Computed values

Task: estimate the RPBE ΔSCF on r2SCAN+rVV10 geometries result for a surface Ru atom (bonded to 6 Al and 4 Ru, and to C of the adsorbate; 0.1 Å above the adsorbate-free surface's top heavy atom; one of 2 alike) beside intact adsorbed thiophene on bare RuAl (110) substrate (1.00 nm⁻² coverage) (remark: its lab check passed, but had no case like this; at best metastable, as a reacted form is lower).
Answer: binding energy offset of the ruthenium 3d5/2 photoemission peak from the substrate's own peak 0.14 eV